When a Pb-for-Hf substitution in baddeleyite-type HfO₂ (spin state with total moment 1 μB for defect charge -1 and 0 μB for defect charge -2) is calculated with DD-r²SCAN (remark: one charge is never the lowest (negative U)), the mass-weighted displacement ΔQ between the charge states (-1/-2) is 1.76 amu^½ Å and the largest displacement of an atom between the charge states (-1/-2) is 0.15 Å.